Relaxed structures from a DFT study of interstitial W at the Frank partial of vacancy type in Si (Fd-3m)

They can include metastable forms and reference structures, such as a clean host or a free molecule. Learned potentials proposed many of the starting structures, and made any amorphous part.

The defect in the dipole's cell (Si616W, charge +2, net moment 0.6 μB), relaxed in r2SCAN:
617
Lattice="21.269 -20.057 -2.2998 19.0102 20.057 1.6686 0 0 15.3992" pbc="T T T"
Si 33.997 -6.038 -0.579
Si 34.018 -3.636 -0.589
Si 29.318 -3.332 -0.596
Si 36.26 -2.785 -0.605
Si 31.817 -7.046 -0.536
Si 22.972 -13.419 -0.352
Si 22.986 -11.076 -0.358
Si 29.695 -10.623 -0.436
Si 25.209 -10.24 -0.386
Si 25.206 -7.905 -0.384
Si 20.728 -7.299 -0.355
Si 27.381 -6.979 -0.413
Si 20.718 -4.988 -0.353
Si 27.38 -4.665 -0.39
Si 22.923 -4.23 -0.36
Si 22.924 -1.937 -0.363
Si 25.099 -1.169 -0.361
Si 18.628 -1.14 -0.387
Si 18.426 -17.28 -0.321
Si 20.697 -16.536 -0.334
Si 20.719 -14.189 -0.33
Si 16.19 -13.3 -0.288
Si 16.193 -10.94 -0.285
Si 18.473 -10.332 -0.322
Si 18.487 -8.012 -0.334
Si 14.011 -6.87 -0.291
Si 14.027 -4.536 -0.331
Si 16.334 -4.163 -0.348
Si 11.751 -9.696 -0.186
Si 11.718 -7.31 -0.158
Si 24.975 1.103 -0.218
Si 7.342 -6.047 -0.078
Si 7.377 -3.632 -0.038
Si 9.648 -2.883 -0.045
Si 0.562 0.386 0.033
Si 27.279 1.402 -0.023
Si 2.81 -0.385 0.052
Si 7.304 0.433 0.136
Si 9.54 -0.352 0.244
Si 30.647 -3.87 1.299
Si 32.853 -2.849 1.314
Si 13.19 -1.365 1.268
Si 33.04 -0.411 1.256
Si 39.698 -0.384 1.321
Si 37.455 0.393 1.307
Si 30.881 0.528 1.324
Si 30.667 -6.318 1.381
Si 15.471 -1.136 1.419
Si 30.65 3.024 1.439
Si 32.919 3.708 1.397
Si 32.928 6.118 1.425
Si 26.357 -13.283 1.547
Si 26.376 -10.912 1.535
Si 28.561 -9.923 1.502
Si 28.587 -7.543 1.495
Si 24.094 -7.171 1.55
Si 26.282 -3.923 1.547
Si 19.685 -1.919 1.525
Si 15.432 1.131 1.521
Si 28.546 7.385 1.505
Si 28.51 9.768 1.53
Si 21.849 -17.294 1.589
Si 24.109 -16.503 1.579
Si 17.311 -14.117 1.63
Si 24.126 -14.143 1.57
Si 19.585 -13.426 1.601
Si 19.605 -11.086 1.6
Si 21.857 -10.332 1.572
Si 15.102 -10.081 1.647
Si 21.87 -7.999 1.57
Si 15.097 -7.736 1.63
Si 17.388 -7.233 1.594
Si 17.409 -4.932 1.579
Si 24.093 -4.842 1.564
Si 19.632 -4.227 1.572
Si 12.957 -3.648 1.593
Si 21.853 -1.165 1.559
Si 21.765 1.138 1.632
Si 17.542 1.945 1.588
Si 23.957 4.165 1.633
Si 26.248 4.592 1.642
Si 26.259 6.926 1.609
Si 21.775 8.037 1.649
Si 24.064 10.991 1.617
Si 24.076 13.35 1.629
Si 12.827 -10.624 1.722
Si 26.13 -1.611 1.666
Si 23.928 1.88 1.69
Si 17.356 4.226 1.673
Si 12.765 4.417 1.739
Si 19.556 5.001 1.659
Si 19.537 7.31 1.672
Si 14.977 7.805 1.715
Si 15.003 10.167 1.721
Si 21.786 10.358 1.65
Si 17.231 11.039 1.69
Si 17.257 13.393 1.691
Si 19.514 14.182 1.669
Si 19.544 16.533 1.679
Si 21.818 17.289 1.668
Si 8.399 -6.984 1.831
Si 10.646 -6.357 1.791
Si 10.651 -3.94 1.838
Si 12.788 6.798 1.758
Si 10.533 10.595 1.776
Si 3.958 -3.55 1.917
Si 6.231 -2.803 1.905
Si 10.687 3.136 1.935
Si 6.221 3.645 1.942
Si 6.227 6.035 1.917
Si 8.406 7.033 1.884
Si 6.187 -0.392 2.036
Si 27.739 0.105 1.981
Si 3.948 0.399 1.99
Si 3.984 2.79 1.953
Si 10.564 0.671 2.226
Si 29.727 -0.667 3.012
Si 12.612 -0.121 3.136
Si 34 -3.648 3.245
Si 36.247 -2.793 3.239
Si 36.333 -0.398 3.229
Si 34.114 0.419 3.211
Si 31.824 -7.05 3.303
Si 34.001 -6.046 3.271
Si 29.571 -3.152 3.266
Si 34.035 2.837 3.305
Si 36.301 3.575 3.283
Si 29.702 -10.625 3.417
Si 27.459 -6.825 3.426
Si 27.494 -4.446 3.446
Si 16.491 -1.891 3.355
Si 18.648 -1.141 3.444
Si 14.223 1.585 3.44
Si 29.617 4.025 3.387
Si 29.616 6.435 3.41
Si 31.864 7.046 3.366
Si 18.433 -17.278 3.532
Si 20.704 -16.528 3.518
Si 20.73 -14.177 3.521
Si 22.985 -13.396 3.498
Si 23.011 -11.044 3.492
Si 18.466 -10.34 3.528
Si 25.24 -10.182 3.463
Si 18.479 -8.019 3.517
Si 25.269 -7.824 3.463
Si 20.718 -7.305 3.497
Si 20.712 -4.996 3.498
Si 14.027 -4.535 3.52
Si 16.334 -4.161 3.502
Si 22.912 -4.231 3.493
Si 22.783 -1.945 3.529
Si 18.573 1.161 3.502
Si 20.722 1.924 3.546
Si 25.165 7.789 3.534
Si 25.157 10.132 3.531
Si 27.432 10.688 3.47
Si 16.176 -13.315 3.561
Si 16.185 -10.952 3.565
Si 14.01 -6.869 3.559
Si 24.896 -1.133 3.578
Si 27.316 3.687 3.559
Si 13.97 3.871 3.638
Si 20.655 4.234 3.574
Si 16.159 4.818 3.609
Si 22.873 4.945 3.56
Si 16.148 7.148 3.631
Si 22.883 7.25 3.562
Si 18.373 7.993 3.602
Si 18.386 10.327 3.609
Si 20.639 11.096 3.581
Si 13.876 13.268 3.642
Si 20.663 13.436 3.588
Si 16.108 14.134 3.619
Si 22.938 14.146 3.562
Si 16.133 16.498 3.618
Si 18.393 17.295 3.608
Si 11.749 -9.698 3.663
Si 11.717 -7.31 3.691
Si 24.857 1.136 3.677
Si 11.649 7.489 3.695
Si 11.68 9.884 3.694
Si 13.857 10.887 3.651
Si 7.341 -6.045 3.771
Si 7.377 -3.631 3.812
Si 9.648 -2.882 3.804
Si 27.132 1.387 3.836
Si 9.55 6.308 3.808
Si 2.81 -0.386 3.904
Si 0.563 0.386 3.886
Si 7.359 2.865 3.869
Si 9.542 3.879 3.855
Si 7.306 0.432 3.987
Si 9.543 -0.352 4.095
Si 30.722 0.38 4.993
Si 13.208 -1.365 5.116
Si 32.955 -0.421 5.082
Si 30.693 -6.325 5.238
Si 30.715 -3.891 5.2
Si 32.888 -2.862 5.182
Si 39.699 -0.386 5.175
Si 37.458 0.393 5.163
Si 32.882 3.67 5.24
Si 28.563 -9.902 5.342
Si 28.597 -7.513 5.336
Si 15.492 -1.136 5.267
Si 30.613 2.928 5.254
Si 32.912 6.09 5.273
Si 21.852 -17.292 5.439
Si 24.111 -16.499 5.428
Si 24.13 -14.137 5.419
Si 19.583 -13.425 5.449
Si 26.359 -13.273 5.394
Si 19.607 -11.085 5.447
Si 26.383 -10.899 5.381
Si 21.862 -10.325 5.419
Si 21.88 -7.992 5.415
Si 17.381 -7.238 5.443
Si 24.107 -7.153 5.391
Si 17.405 -4.937 5.429
Si 24.11 -4.825 5.404
Si 19.626 -4.23 5.423
Si 26.299 -3.874 5.387
Si 12.958 -3.647 5.442
Si 19.627 -1.921 5.399
Si 15.442 1.131 5.363
Si 17.553 1.942 5.425
Si 26.251 6.925 5.45
Si 28.541 7.379 5.352
Si 28.508 9.764 5.378
Si 17.307 -14.121 5.477
Si 15.097 -10.086 5.496
Si 15.092 -7.741 5.479
Si 26.09 -1.576 5.523
Si 21.773 -1.157 5.453
Si 21.696 1.144 5.497
Si 17.357 4.223 5.52
Si 23.94 4.181 5.492
Si 26.237 4.593 5.47
Si 19.556 4.996 5.505
Si 19.538 7.307 5.519
Si 21.777 8.029 5.493
Si 21.785 10.352 5.497
Si 17.23 11.039 5.54
Si 24.062 10.992 5.461
Si 17.254 13.393 5.541
Si 24.075 13.351 5.476
Si 19.512 14.182 5.519
Si 19.541 16.533 5.53
Si 21.816 17.288 5.52
Si 12.822 -10.631 5.57
Si 10.646 -6.356 5.64
Si 23.837 1.906 5.575
Si 12.766 4.418 5.59
Si 12.788 6.8 5.609
Si 14.977 7.806 5.565
Si 15.001 10.168 5.571
Si 10.538 10.596 5.625
Si 8.4 -6.982 5.679
Si 10.652 -3.938 5.687
Si 8.41 7.031 5.737
Si 3.959 -3.553 5.767
Si 6.231 -2.804 5.755
Si 27.688 0.149 5.838
Si 3.949 0.399 5.84
Si 3.985 2.79 5.803
Si 10.69 3.134 5.784
Si 6.222 3.645 5.792
Si 6.23 6.035 5.768
Si 6.188 -0.394 5.886
Si 10.57 0.669 6.075
Si 29.685 -0.663 6.85
Si 12.622 -0.118 6.983
Si 34.066 0.411 7.031
Si 34.004 -6.044 7.131
Si 34.008 -3.648 7.118
Si 29.555 -3.132 7.111
Si 36.249 -2.79 7.101
Si 36.302 -0.395 7.069
Si 34.021 2.827 7.146
Si 36.291 3.571 7.129
Si 31.825 -7.042 7.172
Si 16.481 -1.893 7.223
Si 29.609 3.997 7.207
Si 29.612 6.417 7.249
Si 31.857 7.038 7.211
Si 22.984 -13.395 7.345
Si 23.011 -11.043 7.338
Si 29.703 -10.623 7.255
Si 25.24 -10.18 7.309
Si 25.27 -7.821 7.306
Si 20.719 -7.305 7.341
Si 27.458 -6.82 7.268
Si 20.717 -4.996 7.344
Si 27.494 -4.441 7.286
Si 22.92 -4.228 7.336
Si 18.633 -1.141 7.33
Si 14.238 1.585 7.288
Si 27.43 10.69 7.316
Si 18.427 -17.277 7.378
Si 20.701 -16.528 7.366
Si 20.728 -14.177 7.368
Si 16.173 -13.316 7.408
Si 16.184 -10.953 7.412
Si 18.465 -10.34 7.376
Si 18.479 -8.019 7.364
Si 14.007 -6.871 7.409
Si 14.024 -4.537 7.369
Si 16.329 -4.163 7.352
Si 22.772 -1.945 7.39
Si 24.883 -1.128 7.446
Si 18.539 1.161 7.363
Si 20.678 1.928 7.414
Si 27.299 3.727 7.397
Si 20.645 4.237 7.429
Si 22.862 4.954 7.42
Si 22.876 7.257 7.417
Si 25.156 7.8 7.373
Si 25.154 10.14 7.376
Si 20.64 11.093 7.429
Si 20.662 13.434 7.437
Si 22.939 14.142 7.412
Si 11.748 -9.698 7.51
Si 11.716 -7.311 7.54
Si 24.799 1.141 7.528
Si 13.973 3.87 7.488
Si 16.161 4.817 7.458
Si 16.15 7.147 7.481
Si 11.65 7.492 7.548
Si 18.376 7.99 7.452
Si 11.679 9.888 7.548
Si 18.386 10.325 7.458
Si 13.858 10.888 7.503
Si 13.875 13.267 7.497
Si 16.106 14.133 7.471
Si 16.12 16.497 7.468
Si 18.385 17.294 7.458
Si 7.342 -6.047 7.621
Si 7.378 -3.633 7.662
Si 9.649 -2.883 7.655
Si 0.565 0.387 7.736
Si 27.058 1.447 7.657
Si 7.36 2.863 7.718
Si 9.544 3.876 7.704
Si 9.554 6.303 7.656
Si 2.811 -0.387 7.754
Si 7.308 0.431 7.835
Si 9.545 -0.353 7.943
Si 30.722 0.375 8.831
Si 32.956 -0.414 8.94
Si 32.872 -2.847 9.047
Si 13.193 -1.363 8.968
Si 39.69 -0.384 9.019
Si 37.443 0.394 9.002
Si 30.669 -6.302 9.1
Si 30.671 -3.841 9.077
Si 15.473 -1.136 9.124
Si 30.603 2.924 9.089
Si 32.874 3.668 9.082
Si 32.907 6.088 9.119
Si 26.358 -13.28 9.239
Si 26.378 -10.909 9.225
Si 28.563 -9.917 9.181
Si 28.591 -7.534 9.173
Si 24.102 -7.157 9.233
Si 26.31 -3.879 9.236
Si 15.438 1.131 9.225
Si 28.537 7.381 9.189
Si 28.508 9.764 9.223
Si 21.85 -17.293 9.286
Si 24.109 -16.502 9.275
Si 17.306 -14.118 9.324
Si 24.127 -14.141 9.266
Si 19.583 -13.425 9.297
Si 19.606 -11.085 9.294
Si 21.859 -10.327 9.266
Si 15.098 -10.085 9.344
Si 21.876 -7.992 9.259
Si 15.094 -7.74 9.328
Si 17.383 -7.237 9.292
Si 17.403 -4.936 9.276
Si 24.114 -4.824 9.25
Si 19.624 -4.23 9.268
Si 12.957 -3.647 9.293
Si 19.659 -1.922 9.27
Si 21.818 -1.162 9.34
Si 17.549 1.946 9.295
Si 23.932 4.178 9.348
Si 26.218 4.635 9.301
Si 26.241 6.956 9.292
Si 21.775 8.036 9.348
Si 21.785 10.357 9.349
Si 24.064 10.987 9.315
Si 24.077 13.347 9.328
Si 12.823 -10.627 9.418
Si 26.122 -1.567 9.368
Si 21.671 1.139 9.352
Si 23.805 1.9 9.437
Si 17.355 4.226 9.375
Si 12.767 4.417 9.439
Si 19.555 5 9.362
Si 19.538 7.31 9.373
Si 14.978 7.805 9.415
Si 15.002 10.168 9.422
Si 17.231 11.038 9.39
Si 17.254 13.392 9.392
Si 19.512 14.18 9.368
Si 19.541 16.531 9.377
Si 21.816 17.287 9.367
Si 8.4 -6.985 9.53
Si 10.646 -6.358 9.491
Si 10.652 -3.941 9.538
Si 12.789 6.799 9.458
Si 10.538 10.601 9.484
Si 3.959 -3.553 9.616
Si 6.231 -2.804 9.604
Si 27.637 0.25 9.62
Si 10.689 3.134 9.634
Si 6.223 3.646 9.639
Si 6.231 6.036 9.613
Si 8.41 7.033 9.579
Si 6.19 -0.394 9.735
Si 3.951 0.399 9.688
Si 3.986 2.791 9.651
Si 10.564 0.671 9.926
Si 29.604 -0.502 10.702
Si 12.611 -0.119 10.837
Si 36.258 -2.787 10.945
Si 36.309 -0.393 10.92
Si 34.078 0.423 10.881
Si 31.814 -7.038 11.015
Si 33.998 -6.038 10.985
Si 34.017 -3.637 10.963
Si 29.427 -3.331 11.035
Si 34.017 2.837 10.991
Si 36.29 3.574 10.978
Si 29.596 4.023 11.033
Si 29.697 -10.623 11.105
Si 25.221 -7.888 11.15
Si 27.4 -6.947 11.102
Si 27.413 -4.616 11.143
Si 16.475 -1.892 11.07
Si 14.225 1.585 11.143
Si 29.608 6.433 11.09
Si 31.857 7.042 11.056
Si 18.426 -17.278 11.226
Si 20.698 -16.534 11.214
Si 20.721 -14.186 11.217
Si 22.975 -13.414 11.194
Si 22.991 -11.069 11.187
Si 18.467 -10.339 11.225
Si 25.216 -10.228 11.155
Si 18.481 -8.018 11.213
Si 20.721 -7.305 11.19
Si 20.709 -4.995 11.187
Si 14.027 -4.536 11.219
Si 16.334 -4.163 11.203
Si 22.91 -4.236 11.177
Si 18.627 -1.139 11.175
Si 18.556 1.164 11.227
Si 27.279 3.803 11.226
Si 25.163 7.792 11.239
Si 25.157 10.134 11.234
Si 27.432 10.686 11.167
Si 16.179 -13.31 11.257
Si 16.186 -10.948 11.261
Si 14.01 -6.87 11.258
Si 22.876 -1.947 11.266
Si 20.701 1.93 11.288
Si 13.97 3.871 11.339
Si 20.65 4.239 11.284
Si 16.159 4.819 11.311
Si 22.866 4.961 11.274
Si 16.149 7.148 11.332
Si 22.879 7.262 11.271
Si 18.375 7.993 11.304
Si 18.387 10.327 11.309
Si 20.64 11.096 11.281
Si 20.663 13.436 11.287
Si 16.108 14.134 11.323
Si 22.94 14.142 11.262
Si 16.133 16.498 11.319
Si 18.393 17.295 11.307
Si 11.751 -9.698 11.361
Si 11.718 -7.311 11.391
Si 25.033 -1.168 11.361
Si 24.765 1.1 11.379
Si 26.989 1.542 11.434
Si 11.65 7.491 11.398
Si 11.68 9.886 11.399
Si 13.858 10.888 11.356
Si 13.875 13.269 11.354
Si 7.343 -6.047 11.471
Si 7.377 -3.633 11.512
Si 9.648 -2.883 11.505
Si 9.551 6.308 11.504
Si 2.809 -0.386 11.6
Si 0.561 0.387 11.58
Si 7.359 2.865 11.567
Si 9.542 3.879 11.553
Si 7.306 0.432 11.685
Si 9.542 -0.352 11.794
Si 30.787 0.576 12.611
Si 13.189 -1.364 12.819
Si 32.969 -0.379 12.799
Si 30.637 -6.352 12.946
Si 30.724 -3.89 12.944
Si 32.885 -2.832 12.888
Si 39.696 -0.384 12.867
Si 37.452 0.395 12.851
Si 30.591 3.023 12.947
Si 32.885 3.689 12.933
Si 28.553 -9.937 13.039
Si 28.548 -7.56 13.035
W 29.194 -1.598 12.962
Si 15.47 -1.136 12.972
Si 32.912 6.105 12.969
Si 28.544 7.379 13.047
Si 21.848 -17.295 13.137
Si 24.107 -16.506 13.126
Si 24.122 -14.147 13.117
Si 19.581 -13.431 13.147
Si 26.353 -13.289 13.092
Si 19.598 -11.093 13.146
Si 26.367 -10.921 13.079
Si 21.849 -10.347 13.118
Si 21.858 -8.017 13.112
Si 17.389 -7.233 13.143
Si 24.081 -7.212 13.088
Si 17.411 -4.933 13.128
Si 24.048 -4.89 13.099
Si 19.634 -4.227 13.12
Si 26.24 -4.039 13.089
Si 12.957 -3.648 13.142
Si 19.658 -1.92 13.102
Si 15.433 1.131 13.074
Si 17.543 1.946 13.145
Si 28.51 9.764 13.075
Si 17.306 -14.118 13.175
Si 15.104 -10.079 13.195
Si 15.098 -7.735 13.178
Si 26.476 -1.715 13.167
Si 21.816 -1.162 13.158
Si 21.723 1.142 13.223
Si 17.355 4.227 13.225
Si 23.95 4.187 13.196
Si 26.244 4.608 13.194
Si 19.555 5.002 13.212
Si 26.253 6.939 13.165
Si 19.538 7.311 13.223
Si 21.776 8.037 13.2
Si 21.786 10.358 13.2
Si 17.232 11.039 13.24
Si 24.065 10.989 13.167
Si 24.077 13.349 13.179
Si 17.257 13.393 13.242
Si 19.514 14.182 13.218
Si 19.544 16.533 13.228
Si 21.818 17.288 13.217
Si 12.829 -10.62 13.27
Si 10.647 -6.358 13.341
Si 27.818 0.411 13.336
Si 23.871 1.911 13.309
Si 12.765 4.417 13.289
Si 12.788 6.798 13.308
Si 14.977 7.805 13.266
Si 15.003 10.168 13.272
Si 10.533 10.6 13.332
Si 8.4 -6.985 13.38
Si 10.651 -3.941 13.388
Si 8.407 7.033 13.429
Si 3.96 -3.551 13.467
Si 6.232 -2.803 13.454
Si 3.948 0.399 13.537
Si 3.984 2.79 13.5
Si 10.686 3.137 13.484
Si 6.221 3.645 13.489
Si 6.228 6.035 13.463
Si 6.187 -0.393 13.584
Si 10.562 0.672 13.775
Si 30.024 -0.324 14.718
Si 12.608 -0.119 14.686
Si 34.104 0.434 14.736
Si 36.325 -0.392 14.769
Si 34.022 2.847 14.845
Si 36.294 3.575 14.827
Si 16.476 -1.893 14.915
Si 29.625 4.043 14.932
Si 31.87 7.052 14.913
Si 14.223 1.585 14.992
Si 29.621 6.449 14.959
Si 27.433 10.687 15.018
Si 18.556 1.162 15.071
Si 20.7 1.929 15.13
Si 27.327 3.723 15.122
Si 20.654 4.239 15.13
Si 22.872 4.958 15.121
Si 22.881 7.26 15.12
Si 25.164 7.793 15.094
Si 25.158 10.135 15.085
Si 20.64 11.097 15.131
Si 20.664 13.437 15.138
Si 22.94 14.144 15.112
Si 13.969 3.871 15.189
Si 16.158 4.819 15.16
Si 16.148 7.148 15.181
Si 11.649 7.49 15.246
Si 18.374 7.993 15.153
Si 11.679 9.885 15.246
Si 18.387 10.327 15.159
Si 13.858 10.888 15.203
Si 13.878 13.268 15.199
Si 16.109 14.135 15.171
Si 16.133 16.5 15.168
Si 18.393 17.295 15.157
Si 7.357 2.866 15.418
Si 9.54 3.881 15.404
Si 9.549 6.31 15.355
